DFT results

r2SCAN+rVV10 gives cubic ruthenium carbide in #216 a shear modulus of 72 GPa and a Young's modulus of 200 GPa.
DD-r2SCANH with spin-orbit coupling gives CsAlW2O8 in R-3m a calculated band gap of 8.24 eV.
r2SCAN+rVV10 predicts that orthorhombic silicon dichloride(100) in #63 has a surface energy of 0.07 J/m².
r2SCAN+rVV10, against HSE06's band edges predicts that hydrogen in an interstitial position in orthorhombic MoWSeS$_{3}$ in #62 has a defect's donor level, below the conduction-band bottom of 0.46 eV, a defect's acceptor level, above the valence-band top of 1.21 eV, a defect's deepest level, from the nearer band edge of 0.46 eV and a formation energy of interstitial H⁺ at the valence-band top of 1.26 eV.
r2SCAN+rVV10 predicts that rhombohedral PdK$_{6}$As$_{2}$ in #166 has a calculated band gap of 0.12 eV.
r2SCAN+U, at the ground state's structure gives monoclinic AlLaSr$_{2}$O$_{5}$ in #5 an estimated depth of Ce³⁺'s 5d level below the conduction band of 0.69 eV.
a learned potential, on a structure that the potential relaxed and DFT didn't predicts that orthorhombic HfGe in #63 has a volume by a learned potential, on a structure that it relaxed and DFT didn't of 19.44 Å³ per atom, a formation energy by a learned potential, on a structure that it relaxed and DFT didn't of -0.584 eV per atom and an energy above rivals by a learned potential, on a structure that it relaxed and DFT didn't of 150 meV per atom.
r2SCAN+rVV10 gives monoclinic Bi$_{2}$AgTe$_{4}$(201) in #12 a work function of 4.92 eV.